Calculated properties

With DD-RSH-CAM with spin-orbit coupling, we obtain for the lithium barium telluride Li₂BaTe₂ [Pnma, orthorhombic] a calculated excess of the least direct gap over the band gap by DD-RSH-CAM of 0.00 eV.

Calculations on ZrMoN [P4/nmm] (compare: mixture) with RPBE yield a volume in RPBE of 13.76 Å³ per atom and a formation energy in RPBE of -1.012 eV per atom.

With r2SCAN+rVV10, we obtain for the uranium tungsten carbide UWC₂ [Pnma, orthorhombic] a bulk modulus of 266 GPa.

Calculations on Ca3Sb2O [Cmcm] with r2SCAN+rVV10 yield a net magnetic moment of 0.00 μB/atom.

With r2SCAN+rVV10, we obtain for interstitial Li in In4As3P [P-43m] (remark: may include the filling of a band) a binding energy of one added Li atom of 0.13 eV and a voltage for one added Li atom of 0.13 V.

Calculations on K2CdSnO4 [P2/c] with a fit to the RPA's screening (on r2SCAN's bands) yield an inverse range of the screening of 1.41 Å⁻¹.

With r2SCAN meta-GGA, we obtain for the (10-11) surface of β-USi2 [P6/mmm] (remark: on (10−11), next to Si and U) an energy of H2's fragments side by side in r2SCAN of 0.14 eV.

With r2SCAN+rVV10, we obtain for the (211) face of tin germanide SnGe₃ [P-4m2, tetragonal] a surface energy of 1.05 J/m2.

Calculations on the lutetium copper chromium oxide Lu₁₆Cu₁₅CrO₄₈ [P1, triclinic] with r2SCAN+U yield a density of 8.77 g/cm³ and an energy above competing phases of 79 meV/atom.

With r2SCAN+rVV10, we obtain for the (0001) surface of Ca2AsI [R-3m] a surface energy of 0.45 J/m2.

With r2SCAN meta-GGA, we obtain for L21 Ru₂TiSi a volume of 13.2 Å³/atom.

Calculations on the (001) surface of smithite (AgAsS2) [C2/c] with band alignment in G0W0 (on r2SCAN's bands) yield an ionisation energy by G0W0 of 6.09 eV and an electron affinity by G0W0 at the most stable face of 3.81 eV.

With HSE06 hybrid DFT, we obtain for Tl₇CuS₈O₂₄F₈ [Cm, monoclinic] a net magnetic moment of 0.00 μB/atom.

Calculations on ZrGeTe₃ [C2/m, monoclinic] with r2SCAN+rVV10 yield a volume of 31.0 Å³/atom.

Calculations on Ca3Al2O6 [P1] with r2SCAN meta-GGA yield a density of 2.73 g/cm³, an energy above competing phases of 122 meV/atom and a cohesive energy of 5.94 eV/atom. Experiment gives Ca3Al2O6 (Pa-3) a density of 3.04 g/cm³ (293 K).

Calculations on GdTl intermetallic [P4/mmm, tetragonal] with r2SCAN meta-GGA yield a bulk modulus of 57 GPa.

Calculations on the gadolinium bismuth telluride GdBiTe₃ [R-3m, rhombohedral] with r2SCAN+rVV10 yield a density of 7.04 g/cm³, an energy above competing phases of 45 meV/atom and a cohesive energy of 3.78 eV/atom.

With r2SCAN meta-GGA, we obtain for ZrTi₂ intermetallic [P6/mmm, hexagonal] a largest atomic moment of 0.78 μB, a magnetisation of 0.00 T, a size of the spin polarisation at Fermi level of 0.00 % and a lead of parallel spins over the best other order of -17 meV per magnetic atom.

With r2SCAN meta-GGA, we obtain for the (011) surface of BaCa3Pb2O8 [Pm] a surface energy of 0.96 J/m2.

Calculations on the (0001) face of gadolinium tungsten oxide Gd₆WO₁₂ [R-3, rhombohedral] with r2SCAN meta-GGA (remark: with the H2O split) yield an adsorption energy of H2O on a metal or metalloid ion of -1.46 eV and an adsorption energy of H2O on a metal or metalloid ion less that of NH3 of -0.72 eV.

Calculations on Co16InSi15 [Fm-3m] with r2SCAN meta-GGA yield a volume of 10.8 Å³/atom.

With HSE06+D3, we obtain for CuPt-ordered InGaP₂ a volume of 22.2 Å³/atom.

With r2SCAN meta-GGA, we obtain for the (10-12) surface of Nb5Si3N [P63/mcm] a surface energy of 2.32 J/m2.

With r2SCAN meta-GGA, we obtain for Ag5Se3 [P-1] a calculated band gap of 0.00 eV.